Computed values

monoclinic intermetallic MnFe3PtNi3 (Cm); PBEsol (remark: not the ground state); volume 11 Å3/atom
orthorhombic intermetallic V3Ag2 (Fmmm); r2SCAN; volume 15 Å3/atom